Computed values

compound  space group  system  lab value  theory  remark  result
monoclinic lanthanum niobate (22-1)/tetragonal thallium indium diselenide (100) junction  -  -  -  r2SCAN+rVV10  -  ideal work of separation 0.737 J/m^2; shortest distance across the interface 2.61 angstrom; dipole-induced potential shift at the interface -0.856 eV
cubic strontium fluoride (111)/rhombohedral Sb2TeSe2(0001) junction, lattice match 2  -  -  -  r2SCAN+rVV10  -  ideal work of separation 0.229 J/m^2; shortest distance across the interface 3.06 angstrom
hcp osmium(0001)/cubic barium selenide (100) junction  -  -  -  r2SCAN+rVV10  this method failed a lab check: work of separation  ideal work of separation 1.14 J/m^2
Cm AlGa3N4(010) [wurtzite (11-20)] on I-42d CuAlSe2(103)  -  -  -  r2SCAN+rVV10 with HSE06 band edges  -  valence band offset of AlGa3N4 with respect to CuAlSe2 -1.48 eV; conduction band offset of AlGa3N4 with respect to CuAlSe2 -0.0583 eV
hexagonal magnesium(0001)/rhombohedral ferric oxide (0001)  -  -  -  r2SCAN+rVV10 with HSE06 band edges  this method failed a lab check: a barrier's change between two metals on one substrate  n-type barrier height 0.913 eV; p-type barrier height 2.53 eV
rhombohedral gallium borate (10-11)/rhombohedral alumina(01-12) junction  -  -  -  r2SCAN+rVV10  -  ideal work of separation 1.43 J/m^2; shortest distance across the interface 1.85 angstrom; dipole-induced potential shift at the interface 0.629 eV
cubic calcium telluride (100) grown on cubic xenon(100)  -  -  -  r2SCAN+rVV10 with HSE06 band edges  -  valence band offset of CaTe with respect to Xe 4.08 eV; conduction band offset of CaTe with respect to Xe -0.867 eV
monolayer platinum dioxide stacked on monolayer tin disulfide  -  -  -  r2SCAN+rVV10  -  interfacial binding energy (Eb) 15.1 meV Å⁻²; interface spacing 2.98 angstrom; interface dipole (ID) 0.113 eV
ThTaN3  Pnma  partner: Cu(001), face: (1 0 0)  -  r2SCAN+rVV10  -  work of adhesion to Cu(001) (r2SCAN+rVV10) 1.80 J/m^2; wetting ratio with the copper (001) surface calculated using r2SCAN with the rVV10 van der Waals correction 0.44; interface energy with Cu(001) (r2SCAN+rVV10) 2.01 J/m^2
δ-Ni2Si(001)/monoclinic Ga4GeO8(001) junction  -  -  -  r2SCAN+rVV10  this method failed a lab check: work of separation  ideal work of separation 1.77 J/m^2
monolayer BiOBr on Ti3C2Cl2  -  -  -  r2SCAN+rVV10  -  work per unit area to rigidly separate the interface 0.229 J/m^2; interfacial separation d_int 3.29 angstrom; work function Φ of the contact 4.52 eV; vacuum level shift on adding the 2D layer 0.167 eV
orthorhombic titanium monosilicide (110)/cubic calcium sulfide (100) junction  -  -  -  r2SCAN+rVV10  -  shortest distance across the interface 2.45 angstrom; dipole-induced potential shift at the interface 0.979 eV
bcc Cu  -  (110)-oriented surface  Cu (fcc, Fm-3m): work function 4.48 eV (single crystal, (110) face, photoemission)  DFT-r2SCAN  -  work function Φ 4.76 eV
C2/c BiO2(111) on P-3m1 SnSe2(0001)  -  -  -  r2SCAN+rVV10 with HSE06 band edges  -  valence band offset of BiO2 with respect to SnSe2 -0.903 eV; conduction band offset of BiO2 with respect to SnSe2 0.137 eV
hexagonal boron nitride (0001) grown on cubic chromium nitride (100)  -  -  -  r2SCAN+rVV10 with HSE06 band edges  -  valence band offset of BN with respect to CrN -2.26 eV; conduction band offset of BN with respect to CrN 1.64 eV
Fm-3m ZrO2(110) on F-43m ZnSe(110)  -  -  -  r2SCAN+rVV10 with HSE06 band edges  -  valence band offset of ZrO2 with respect to ZnSe -2.11 eV; conduction band offset of ZrO2 with respect to ZnSe 0.541 eV
fcc silver(110)/cation-ordered rock-salt lithium orthoniobate (100), lattice match 3  -  -  -  r2SCAN+rVV10 with HSE06 band edges  this method failed a lab check: a barrier's change between two metals on one substrate  n-type barrier height 1.47 eV; p-type barrier height 4.01 eV
cubic strontium sulfide (100)/chalcopyrite zinc tin antimonide (110) junction  -  -  -  r2SCAN+rVV10  -  ideal work of separation 0.435 J/m^2; shortest distance across the interface 2.47 angstrom; dipole-induced potential shift at the interface -1.40 eV
MgZn4Se5  I-4  -  -  HSE06 with spin-orbit coupling where it matters, over all directions  -  electron effective mass m* 0.16 mₑ
phase III potassium nitrate (11-20)/zinc-blende zinc telluride (110) junction  -  -  -  r2SCAN+rVV10  -  ideal work of separation 0.318 J/m^2; shortest distance across the interface 2.20 angstrom; dipole-induced potential shift at the interface -1.53 eV
Fe3Co7  C2/m  -  -  DFT-r2SCAN  -  computed band-gap energy 0.00 eV
phosphorene on Mo0.5W0.5S2  -  -  -  r2SCAN+rVV10  -  interfacial binding energy (Eb) 18.9 meV Å⁻²; interface spacing 3.43 angstrom; interface dipole (ID) -0.00507 eV
fcc copper(100)/trigonal CaCd2Sb2(0001), lattice match 3  -  -  -  r2SCAN+rVV10 with HSE06 band edges  this method failed a lab check: a barrier's change between two metals on one substrate  n-type barrier height 0.445 eV; p-type barrier height 0.135 eV
cubic titanium nitride (100)/chalcopyrite magnesium germanium phosphide (101) junction  -  -  -  r2SCAN+rVV10  this method failed a lab check: work of separation  ideal work of separation 1.03 J/m^2
InGaP2(110) covered by palladium monosilicide  -  -  -  r2SCAN with HSE06 band edges  this method failed a lab check: a barrier's change between two contacts on one III–V crystal; this method failed a lab check: a barrier's change between two nitrides or other such compounds on Si or Ge  n-type barrier height 0.930 eV; p-type barrier height 0.803 eV
C15 MgCu2(111)/fcc palladium(111) junction  -  -  -  r2SCAN+rVV10  -  ideal work of separation 4.24 J/m^2; shortest distance across the interface 2.54 angstrom; Φ(MgCu2) − Φ(Pd) -0.699 eV
monolayer MoSi2N4 stacked on monolayer molybdenum disulfide  -  -  -  r2SCAN+rVV10 with HSE06 band edges  -  conduction band offset of MoSi2N4 with respect to MoS2 0.585 eV
silver(111)/tungsten carbide-structured molybdenum monocarbide (10−11) interface  -  -  -  r2SCAN+rVV10  -  ideal work of separation 2.35 J/m^2; work of adhesion (capped at twice the metal surface energy) 2.35 J/m^2; wetting angle 25.7 deg; equilibrium interface separation deq 2.38 angstrom
cubic indium antimonide (110) grown on cubic strontium titanate (110), lattice match 2  -  -  -  r2SCAN+rVV10 with HSE06 band edges  -  valence band offset of InSb with respect to SrTiO3 2.53 eV; conduction band offset of InSb with respect to SrTiO3 -0.718 eV
P-4m2 InGaAs2(100) [zincblende (110)] on P-3m1 CaMg2Bi2(0001)  -  -  -  r2SCAN+rVV10  -  ideal work of separation 0.800 J/m^2; shortest distance across the interface 2.57 angstrom; dipole-induced potential shift at the interface 0.885 eV
P4/mbm Nb3Si2(100) on Fm-3m Cu(111)  -  -  -  r2SCAN+rVV10  -  ideal work of separation 3.37 J/m^2; shortest distance across the interface 2.26 angstrom; Φ(Nb3Si2) − Φ(Cu) -0.600 eV
hexagonal Nb2AlC(0001)/orthorhombic antimony selenide (101) junction  -  -  -  r2SCAN+rVV10  -  shortest distance across the interface 2.51 angstrom; dipole-induced potential shift at the interface -0.512 eV